Computed values

| Formula | System | Method | Remark | Stable charge across the gap of Si [e] |
|---|---|---|---|---|
| Si dangling bond (backed by two O and one Si) with P in place of the Si near the interface of SiO2 on Si(110) | distance from interface 1 into the amorphous SiO$_2$: 1.4 Å | DFT-r2SCAN | one site in one model; shallow levels aren't counted | 0.00 |